DFT results

SevenNet-0 (machine-learned potential) gives neutral interstitial Sr in monoclinic SrAu3Ge (C2/m, No. 12) (pure-element reservoirs, 30-atom supercell) a formation energy of -0.45 eV. HSE06 gives a neutral Pd-on-Cu antisite (site 1 of 4) in trigonal Sc3PdCu8 (P3m1, No. 156) (pure-element reservoirs, 36-atom supercell) (remark: doubtful: it includes the strain energy of another functional's geometry) a formation energy of -1.10 eV. PET-OMAD-S (machine-learned potential) gives a neutral Sr-on-Sn antisite (8-fold site) in monoclinic Sr5Au2Sn5 (C2/m, No. 12) (pure-element reservoirs, 36-atom supercell) (remark: doubtful: a label or description may not fit the structure that was computed) a formation energy of 1.17 eV. PBEsol predicts that a neutral Al monovacancy (next to 4 Al, 4 Pt and 4 Ti) in orthorhombic Ti2PtAl3 (Cmmm, No. 65) (pure-element reservoirs, 36-atom supercell) has a formation energy of 2.12 eV. MACE-MPA-0 (machine-learned potential) predicts that a neutral Mo-on-Al antisite in tetragonal MoNi6Al (P4/mmm, No. 123) (pure-element reservoirs, 32-atom supercell) has a formation energy of 2.64 eV. LAK gives a neutral Pt-on-Ti antisite (10-fold site) in rhombohedral Ti2PtNiSi2 (R3m, No. 160) (pure-element reservoirs, 24-atom supercell) (remark: doubtful: it includes the strain energy of another functional's geometry) a formation energy of 3.74 eV. r²SCAN gives a neutral Al-on-Au antisite (next to 4 Al, 6 Au, 3 Mg and 1 Sc) in rhombohedral MgScAu4Al2 (R-3m, No. 166) (pure-element reservoirs, 32-atom supercell) a formation energy of 0.70 eV. optB88-vdW gives neutral interstitial Cu in hexagonal AuCu6Sn5 (P-6m2, No. 187) (pure-element reservoirs, 36-atom supercell) (remark: doubtful: it includes the strain energy of another functional's geometry) a formation energy of -0.55 eV. PBEsol predicts that a neutral Ge-on-As antisite (5-fold site) in tetragonal La2Ir4GeAs3 (P-4m2, No. 115) (pure-element reservoirs, 30-atom supercell) has a formation energy of -0.11 eV. PBEsol predicts that neutral interstitial Sb in trigonal HfZrSbAs (P-3m1, No. 164) (pure-element reservoirs, 32-atom supercell) has a formation energy of 4.30 eV. r2SCAN+rVV10 predicts that neutral interstitial Os in monoclinic RuOsTe4 (P2/m, No. 10) (pure-element reservoirs, 24-atom supercell) (remark: doubtful: it includes the strain energy of another functional's geometry) has a formation energy of 3.21 eV. LDA gives neutral interstitial N in B1 ScN (32-atom supercell, Sc-rich conditions) (remark: doubtful: it includes the strain energy of another functional's geometry) a formation energy of 7.47 eV. PET-OMAD-S (machine-learned potential) predicts that a neutral Si vacancy (next to 4 Mo, 6 Si and 2 W) in W2TiMoSi4 (Pmm2) (32-atom cell, from the pure elements) has a formation energy of 3.09 eV. r2SCAN+D4 predicts that a neutral O interstitial in Cd3Se2Te (I-4m2) (30-atom cell, from the pure elements) has a formation energy of 0.04 eV. SOGGA gives a neutral Se monovacancy (site 3 of 4) in monoclinic Cd5ZnSe4Te2 (Cm, No. 8) (pure-element reservoirs, 36-atom supercell) (remark: doubtful: it includes the strain energy of another functional's geometry) a formation energy of 2.92 eV. r²SCAN gives a neutral Tl-on-Lu antisite (8-fold site) in hexagonal Lu5Tl3 (P63/mcm, No. 193) (32-atom supercell, Tl-rich conditions) a formation energy of 0.69 eV. PBEsol predicts that a neutral Ga-on-Sc antisite in trigonal Y2ScGa6 (P-31m, No. 162) (pure-element reservoirs, 54-atom supercell) (remark: doubtful) has a formation energy of 2.67 eV. BLYP predicts that a neutral Ti-on-In antisite in tetragonal Hf2TiInN (P4/mmm, No. 123) (pure-element reservoirs, 30-atom supercell) (remark: doubtful: it includes the strain energy of another functional's geometry) has a formation energy of -0.45 eV. r2SCAN+D4 gives a neutral Al vacancy in Au4Ag3Al (P4/mmm) (32-atom cell, from the pure elements) a formation energy of 0.47 eV. HSE06 predicts that a neutral La monovacancy in tetragonal La2Pd2Bi (P4/mbm, No. 127) (pure-element reservoirs, 30-atom supercell) (remark: doubtful: it includes the strain energy of another functional's geometry) has a formation energy of 3.46 eV. HSE06 gives a neutral W monovacancy (site 4 of 4) in tetragonal TiW7 (P4/mmm, No. 123) (32-atom supercell, Ti-rich conditions) (remark: doubtful: it includes the strain energy of another functional's geometry) a formation energy of 4.48 eV. rSCAN predicts that a neutral Ga monovacancy in rhombohedral GaAlS3 (R32, No. 155) (pure-element reservoirs, 40-atom supercell) (remark: doubtful: it includes the strain energy of another functional's geometry) has a formation energy of 5.14 eV. r2SCAN+D3(BJ) gives a neutral Ga monovacancy (next to 4 As) in rhombohedral In3Ga4P4As3 (R3m, No. 160) (pure-element reservoirs, 42-atom supercell) (remark: doubtful: it includes the strain energy of another functional's geometry) a formation energy of 2.76 eV. LDA gives a neutral Te-on-Se antisite (site 1 of 2) in trigonal W2MoSe2Te4 (P3m1, No. 156) (pure-element reservoirs, 36-atom supercell) (remark: doubtful: it includes the strain energy of another functional's geometry) a formation energy of 0.48 eV. LDA gives a neutral Hf monovacancy in tetragonal HfCoSi (P4/nmm, No. 129) (pure-element reservoirs, 24-atom supercell) (remark: doubtful: it includes the strain energy of another functional's geometry) a formation energy of 4.51 eV. PBEsol gives a neutral Pd vacancy (site 3 of 3) in Ca2Pd3AuSi4 (P-4m2) (40-atom cell, from the pure elements) a formation energy of 1.87 eV. MACE-MPA-0 (machine-learned potential) predicts that a neutral Te-on-Ga antisite in orthorhombic In3GaTe4 (Cmmm, No. 65) (pure-element reservoirs, 32-atom supercell) has a formation energy of 0.73 eV. PBEsol predicts that a neutral N vacancy (site 6 of 8) in SnGe2Si3N8 (Pm) (28-atom cell, from the pure elements) has a formation energy of 3.13 eV. optB86b-vdW predicts that a neutral W-on-Mg antisite in tetragonal Mg2WRh3 (P4/mmm, No. 123) (pure-element reservoirs, 24-atom supercell) (remark: doubtful: it includes the strain energy of another functional's geometry) has a formation energy of 0.45 eV. PET-OMat-S (machine-learned potential) predicts that a neutral In vacancy (site 1 of 3) in ScInN2 (P4mm) (48-atom cell, from the pure elements) has a formation energy of 3.69 eV. HSE06 gives a neutral Nb-on-W antisite in trigonal Nb5WC3 (P3m1, No. 156) (pure-element reservoirs, 36-atom supercell) (remark: doubtful: it includes the strain energy of another functional's geometry) a formation energy of -0.99 eV. r2SCAN+SOC gives neutral interstitial Pd in monoclinic PdAgF4 (P21/c, No. 14) (pure-element reservoirs, 24-atom supercell) (remark: doubtful: it includes the strain energy of another functional's geometry) a formation energy of 1.24 eV.